Computed values

formula & symmetry & case & functional & result \\
\hline
(11-20) ordered Mg0.5Zn0.5Se surface & R3m, #160 & d_slab = 10.2 Å & DFT (PBEsol) & mean nearest-neighbour (NN) spacing 2.442 Å; slab thickness between the outermost nuclei 8.674 Å; shortest interatomic distance 2.368 Å \\
(11-20) ordered Cd0.5Zn0.5S surface & P3m1, #156 & d_slab = 3.9 Å & DFT (r2SCAN) & mean nearest-neighbour (NN) spacing 2.306 Å; slab thickness between the outermost nuclei 2.539 Å; shortest interatomic distance 2.252 Å \\
(100) Ni5Ag2 surface & C2/m, #12 & d_slab = 5.1 Å & DFT (PBE) & mean nearest-neighbour (NN) spacing 2.458 Å; slab thickness between the outermost nuclei 3.692 Å; shortest interatomic distance 2.363 Å \\
MnTiS2Br2 & Pmm2, #25 & atomically thin sheet, 1L & rev-vdW-DF2 & mean nearest-neighbour (NN) spacing 2.476 Å; thickness between the outermost atoms 5.579 Å; unit-cell parameter a 3.539 Å; unit-cell parameter b 4.876 Å \\